First-principles data

Task: estimate the rVV10 result for the Va(O)^× defect (5-fold site) in MgSnO2 in No. 39 (32-atom host supercell).
Answer: computed largest spacing between adjacent energy levels near the Fermi level 0.618 eV and computed gap between the highest occupied and lowest unoccupied levels 0.618 eV

Task: estimate the HSE06 result for the Sc(La)^× defect (site 2 of 2) in La3Y12Sc in No. 123 (32-atom host supercell).
Answer: density of electronic states g(E) within roughly 0.4 eV on either side of the Fermi level 1.393 states/eV per atom

Q: What does HSE06 give for the Cs2RbFeF6(110) surface in No. 225 (13.0 Å thick film)?
A: The net spin moment is 0.5 Bohr magnetons per atom.

Q: What does RS-DDH give for the Va(O)^× defect (site 1 of 3) in barium bismuth oxyborate in No. 2 (28-atom host supercell)?
A: The computed largest spacing between adjacent energy levels near the Fermi level is 3.157 eV and the computed gap between the highest occupied and lowest unoccupied levels is 3.157 eV.

Task: estimate the HSE06 result for a neutral S vacancy (site 2 of 3) in Pb2Sn4S3Se3 in P3m1 (36-atom cell).
Answer: computed gap between the highest occupied and lowest unoccupied levels 0.000 eV

Q: What does r2SCAN-L give for the (110) surface of CaAuBi in F-43m (19.4 Å film)?
A: The WF is 3.4 eV.

Q: What does PBEsol give for the lead dioxide(001) surface in No. 58 (8.5 Å thick film)?
A: The specific surface energy is 1.3 J/m^2.

Task: estimate the HSE06 result for a neutral C interstitial in NbTi5Si6 in Immm (24-atom cell).
Answer: density of electronic states g(E) within roughly 0.4 eV on either side of the Fermi level 0.413 states/eV per atom